compound; case; method; remark; log10 of the rate constant (s⁻¹) from the adsorbed state at 25 °C; log10 of the rate constant (s⁻¹) from the adsorbed state at 250 °C
crystalline SiO2 in the α-cristobalite form, (101) face, with 4.9 F atoms/nm²; "etch step (*O)SiF3 + Cl(g) → *O• + SiClF3(g) (Cl• breaking the last Si-O back bond, from the Si side; once the site has reacted with 2 HF), 1.63 nm² cell"; transition-state theory on HSE06-D3(BJ)//r²SCAN+rVV10; "this method missed its lab check on barriers; semilocal DFT tends to lower or remove radicals' barriers"; -14.6; -2.8